Computed values

BCl₃ adsorbed on OH-terminated amorphous HfO₂ (6.7 OH nm⁻²), molecular adsorption, coverage 0.84 nm⁻²
functional: r2SCAN+rVV10
remark: one small patch, and a learned potential made the glass; a bond of the surface opens
net Bader charge of the adsorbate: 0.01 e
adsorbate-induced shift of the vacuum level: 0.66 eV

ZnTe (F4̄3m, No. 216), (111) coherent twin boundary, rotation twin, 2% biaxial tensile strain in the plane
functional: HSE06 on r2SCAN geometries
remark: not checked against measurements
fault energy per unit area: 11.5 mJ/m²

polar o-phase (Pca21) ZrO₂ (100) film with 6 layers of metal ions and vacuum on both sides, polar axis c, 1×2 cell, bare, doped with 2 N for O and 1 O vacancy per 51 Å² cell, dopants in the second cation layer
functional: LDA on r2SCAN+rVV10 geometries
remark: not checked against measurements; the doped film is only metastable
N solution energy E_sol (NH₃ as source, H₂O as by-product): 2.853 eV per N
Δ(E_vac,near − E_vac,far) on doping (faces near to and far from the dopants): 0.16 eV

the reaction Ti(N(CH3)2)2Cl* → Ti(N(CH3)2)Cl* + N(CH3)2* on Al-terminated γ-TiAl(110)
functional: rev-vdW-DF2
remark: this method puts whole depositions too far uphill
reaction energy at infinite separation of the adsorbed species: 0.22 eV

amorphous Al₂O₃ sandwiched between TaN(001) electrodes with 4.8 additional O atoms/nm², Ta atom (bonded to 1 O at 2.04 Å and 5 N at 2.22 to 2.28 Å; in the electrode's outer plane) in a stack
functional: LAK ΔSCF on r2SCAN geometries
remark: atoms' shifts narrowly missed their lab check; one small model of the interface; the stack has a lower, rebuilt form
ΔE_B(Ta 4f) relative to TaF₅ vapor (solid referred to the Fermi level, vapor to the vacuum level): -11.73 eV
Ta 4f core-level shift relative to the mean binding energy inside the electrode: -0.08 eV

NiSi (Pnma), free-standing 1.11 nm thick (001) film, 16 atomic layers, both faces Si-terminated and cut 0.59 Å above the next Ni layer, 300 K, current along [010]
functional: DFT (r2SCAN)
remark: not checked against measurements
ballistic conductance per unit width G/W: 7.51 G₀/nm
area-normalized ballistic conductance: 0.522 ×10¹⁵ S/m²
per-area ballistic conductance ratio (G/A)/(G/A)_bulk: 0.922
conductivity relative to bulk at the same constant relaxation time: 0.674

the gas-phase reaction GeMe3I → GeMe3 + I
functional: ωB97M(2)//PBE0-D3(BJ)
ΔH_diss(298 K) of the bond: 311.8 kJ mol⁻¹

the aqueous equilibrium [Sn(H2O)5]²⁺ + NH3 ⇌ [Sn(NH3)(H2O)5]²⁺
functional: ωB97M-V/C-PCM//B3LYP-D4 with no outer waters
remark: the same calculation in ωB97M-V/SMD missed its lab check
log K for binding at 25 °C: 7.7

α-cristobalite SiO2(101) with 4.9 single silanols per nm², reaction O-H* + Hf(OEt)4 → O-Hf(OEt)3* + EtOH (first ligand exchange), 1.63 nm² cell
functional: HSE06-D3(BJ)//r2SCAN+rVV10
remark: r2SCAN+rVV10 missed its lab check on barriers; no saddle was found; the barrier from the intact adsorbed state is unknown
max(E_j − E_i) over all states i and later states j of the reaction path, including the desorbed state: 0.86 eV

the reaction CH3C(C)(CH2)NH2* → CH3C(C)NH2* + CH2* on Co(0001)
functional: harmonic transition-state theory on RPBE//rev-vdW-DF2
base-10 logarithm of the forward reaction rate constant in s⁻¹ at 200 °C: 8.1
base-10 logarithm of the forward reaction rate constant in s⁻¹ at 300 °C: 9.0
base-10 logarithm of the forward reaction rate constant in s⁻¹ at 400 °C: 9.6
log10 of the reverse rate constant in s⁻¹ at 300 °C, per site at unit coverages: 6.3

free-standing (110) slab of tetragonal (P42/nmc) Hf₀.₅Zr₀.₅O₂ with 4 cation layers, indexing cell: 3.6 × 3.6 × 5.2 Å, cation order: alternating Hf/Zr planes, H₂O coverage: 2 per 26 Å² cell on each face
functional: PBEsol on r2SCAN+rVV10 geometries
remark: the same calculation in r2SCAN+rVV10 missed its lab check
surface formation energy (mean of both faces, relative to the crystal and free H2O at 0 K): -0.31 J/m²

Mo (110), bare, reaction Ru(EtCp)2 → C14H17Ru* + H* (by C-H scission; Ru(EtCp)2 = bis(ethylcyclopentadienyl)ruthenium) at a full inhibitor layer of bis(dimethylamino)dimethylsilane (bound by SiMe2(NMe2)2 → SiC6H17N2* + ½ H2; 2.0 per nm²), 1.54 nm² of surface per supercell
functional: optB88-vdW//r2SCAN+rVV10
remark: not checked against measurements; the inhibitors move aside, over an unknown barrier
E(adsorbed products) − E(separated reactants): -0.89 eV

SrTiO₃–CaZrO₃ perovskite superlattice with (111) orientation, 2 and 2 cation planes in turn, stress-free, space group R3, pseudocubic axes a ≤ b ≤ c
functional: r2SCAN+rVV10
remark: this method missed its lab check; the cell is polar, so this may be a frozen ferroelectric's response; omits the quantum motion that keeps real SrTiO3 non-polar
soft-mode frequency (E ∥ a): 215 cm-1
soft-mode frequency along the b axis: 192 cm-1
soft-mode frequency along the c axis: 214 cm-1
soft-mode share of the a-axis lattice permittivity: 0.10
Δε_soft/ε_ion along b: 0.13
fraction of the c-axis ionic permittivity due to the soft mode: 0.18

extra In atom in amorphous SiO₂ with one OH group per six Si, charge state 0, averaged over the lowest-energy site in each cell
functional: DFT (r2SCAN)
remark: not checked against measurements; the glass is a bond-switching model
E_sol vs. bulk In: 1.89 eV
solution energy with a gas-phase In atom as reference: -0.51 eV

ordinary oxygen site in the vicinity of the interface of amorphous Al₂O₃ on amorphous InGaZn₄O₇, 3.8 Å into the amorphous InGaZn4O7 from interface 2, total charge +1, reaction: among the atoms of O-H, a step that breaks Zn-O, Zn-O and O-H and forms Zn-O and O-H
functional: DFT (r2SCAN)
remark: one path at one site in one model; a more direct path may be much lower; only H's modes are counted; not checked against measurements
ΔE_ZPE‡ (forward, H): -0.142 eV
zero-point energy correction to the forward activation energy, with deuterium: -0.100 eV
ZPE correction to the reverse activation energy (H): -0.143 eV
ZPE correction to the reverse activation energy (D): -0.101 eV
zero-point energy of the products minus that of the reactants, with hydrogen: 0.001 eV
reaction ZPE change, products minus reactants, with D: 0.001 eV

ion-pair production in the gas phase (e + C₂H₆ → C₂H₅⁺ + H⁻ + e), parent molecule: ethane
functional: PBE0-D3(BJ)//ωB97X-D3(BJ)
remark: not checked against measurements
thermochemical threshold at 0 K: 11.70 eV

amorphous Ga-Zn oxide (Ga:Zn = 5:1), O atom (bonded to 2 Ga and 1 Zn; 2.84 Å from the defect) at an O vacancy (charge +2; the missing O was bonded to 3 Ga and 1 Zn; nearest metals Ga at 1.9 Å, Zn at 2.4 Å, Ga at 2.4 Å, Ga at 2.5 Å and Ga at 3.2 Å)
functional: DFT (r2SCAN)
remark: such values missed their lab check; a learned potential made the glass
¹⁷O quadrupole coupling constant (C_Q): 5.73 MHz
EFG asymmetry parameter η: 0.26

amorphous multicomponent oxide with In, Ga and Zn cations in a mole ratio of 1:2:1, O atom (neighbours In at 2.05 Å (which has 6 O), In at 2.10 Å (5 O), In at 2.19 Å (6 O), In at 2.28 Å (5 O)), quenched sample no. 3, free of defects, convolved with a 1 eV broadening function, energies calibrated on the observed peak of ZnO
functional: r2SCAN with a full core hole
remark: such values missed their lab check; a learned potential made the glass
O K-edge absorption onset at a cross section of 0.25 Mb: 531.90 eV
spectral centroid E_c of the oxygen K-edge absorption in the range 528 to 548 eV: 538.38 eV
energy of the 1st of 3 peaks in the oxygen K-edge X-ray absorption spectrum: 533.5 eV
absorption peak position E_peak at the O K edge (peak 2 of 3): 537.4 eV
O K-edge XAS peak energy E_peak (3rd of 3): 540.7 eV

wurtzite AlN (112̄0) slab model (space group P63mc, 10 cation layers, no substrate), NH₃ uptake: 1 per 27 Å² per face
functional: LDA on r2SCAN+rVV10 geometries
remark: not checked against measurements; sensitive to the arrangement of H
unsigned vacuum potential jump ΔV_vac between opposite faces: 0.00 eV

Zr (P63/mmc), slip by 1/3[-12-10] on (10-10), under 2% compressive biaxial strain in the plane
functional: DFT (r2SCAN)
remark: not checked against measurements
γ_usf with in-plane atomic positions held fixed and relaxation along the plane normal: 148 mJ/m²
position of the unstable stacking fault as a fraction of the slip vector (normal relaxation only): 0.31
ideal shear strength (atoms relaxed only normal to the slip plane): 2.29 GPa

amorphous In-Ga-Zn oxide (In:Ga:Zn = 1:3:6), O atom (bonded to 1 Ga and 3 Zn at 1.91 to 2.07 Å), defect-free, quenched sample 2
functional: HSE06 on r2SCAN geometries
remark: such values missed their lab check; a learned potential made the glass
¹⁷O quadrupole coupling constant (C_Q): -2.74 MHz

clean GaN(101̄0) slab, surface N atom (bonded to 3 Ga, and to Hf of the adsorbate; level with the adsorbate-free surface's top heavy atom) beside the adsorbed product of the step Hf(NMe2)4 → Hf(NMe2)3* + NMe2*, surface coverage 1.01 nm⁻²
functional: HSE06 ΔSCF on r2SCAN+rVV10 geometries
remark: its lab check passed, but had no case like this; the product may have lower forms
N 1s BE (vs. E_vac of the adsorbate-free surface, one-point calibration to experiment): 401.51 eV
N 1s core-level shift with respect to the substrate line: -0.27 eV

corundum (Al₂O₃), hydrogen interstitial (Hᵢ), charge 0, spin 1/2, about S6 symmetry, nucleus: Al with 6 O at 1.89 to 1.97 Å and 1 H at 1.93 Å, 1.93 Å from the atom with the most spin, mean of 2 alike
functional: DD-PBE0 on HSE06 geometries
remark: this charge is never the stable one
aluminum-27 nuclear quadrupole coupling eQV_zz/h: 0.70 MHz
Voronoi spin population of the atom: 0.003 electrons

LaAlO₃ crystallized in a perovskite lattice, stress-free, space group Imma
functional: r2SCAN+rVV10
remark: not checked against measurements
average La–ligand bond length: 2.650 angstrom
effective coordination number (ECN) of lanthanum: 11.4
average Al–ligand bond length: 1.896 angstrom
effective coordination number (ECN) of aluminum: 6